DFT (PBEsol) gives orthorhombic Na3BrI2 in No. 44 a Debye temperature ΘD from the average sound velocity of 68.91 K. DFT (PBEsol) predicts that orthorhombic RhRu5 in No. 65 has a Debye temperature ΘD from the average sound velocity of 571.1 K. DFT (PBEsol) gives orthorhombic lutetium orthotantalate (LuTaO4) in No. 36 a Debye temperature ΘD from the average sound velocity of 381.8 K. DFT (PBEsol) gives orthorhombic molybdenum monoarsenide (MoAs) in No. 63 a Debye temperature ΘD from the average sound velocity of 422.6 K. DFT (PBEsol) gives monoclinic Cr3W6Mo2 in No. 12 a Debye temperature ΘD from the average sound velocity of 408.6 K. r2SCAN meta-GGA predicts that monoclinic Cd3PCl3 in No. 6 (keeping the Cd3AsCl3 lattice) has a Debye temperature ΘD from the average sound velocity of 155.8 K. PET-MAD-S 1.6 (machine-learned potential) gives Sr3Bi2 in R-3c a Debye temperature ΘD from the average sound velocity of 153.7 K. DFT (PBEsol) predicts that SrMnTeO6 in P312 has a Debye temperature ΘD from the average sound velocity of 442.7 K. DFT (PBEsol) predicts that Li3AgCl4 in R3m has a Debye temperature ΘD from the average sound velocity of 181.6 K. r2SCAN meta-GGA gives Rb2Ag2HfSe4 in C222 (on the lattice of Rb2Ag2HfS4) a Debye temperature ΘD from the average sound velocity of 183.1 K. PET-OMat-S (machine-learned potential) predicts that orthorhombic WCrPd6 in No. 25 has a Debye temperature ΘD from the average sound velocity of 325.6 K. PET-OMAD-S (machine-learned potential) predicts that trigonal RbKHgSb in No. 164 has a Debye temperature ΘD from the average sound velocity of 115.1 K. PET-OMat-S (machine-learned potential) gives tetragonal Ta3Mo4 in No. 107 a Debye temperature ΘD from the average sound velocity of 316.0 K. DFT (PBEsol) gives Na4CdAs2 in R-3m a Debye temperature ΘD from the average sound velocity of 208.3 K. r2SCAN meta-GGA gives orthorhombic MgBe3S3Se in No. 25 (keeping the CdBe3S3Se lattice) a Debye temperature ΘD from the average sound velocity of 517.3 K. vdW-DF gives hexagonal SrAu2 in No. 191 a Debye temperature ΘD from the average sound velocity of 138.6 K. r2SCAN meta-GGA predicts that rhombohedral CsRbBr2I4 in No. 166 has a Debye temperature ΘD from the average sound velocity of 87.32 K. DFT (PBEsol) predicts that orthorhombic Lu5BiSe4 in No. 71 has a Debye temperature ΘD from the average sound velocity of 209.3 K. r2SCAN meta-GGA gives rhombohedral KRb2Ag3BiSb in No. 160 a Debye temperature ΘD from the average sound velocity of 120.5 K. DFT (PBEsol) gives orthorhombic Rb2PdF3Cl in No. 38 a Debye temperature ΘD from the average sound velocity of 190.4 K. r2SCAN meta-GGA predicts that tetragonal SnSi7 in No. 115 has a Debye temperature ΘD from the average sound velocity of 528.1 K. DFT-LDA predicts that Sr2ZrO2S2 in I4/mmm has a Debye temperature ΘD from the average sound velocity of 445.5 K and a median optical excitation energy of 6.168 eV. MACE-MPA-0 (machine-learned potential) gives cubic Fe3As in No. 223 a Debye temperature ΘD from the average sound velocity of 380.4 K. DFT (PBEsol) predicts that orthorhombic Ba2PtCuAl4 in No. 38 has a Debye temperature ΘD from the average sound velocity of 266.6 K.